compound, space group, theory, result
GaAc2RbSe5, No. 140, HSE06, net magnetization 0.00 μB per atom
Ti3Y2O9, No. 62, r²SCAN, compression modulus 153 GPa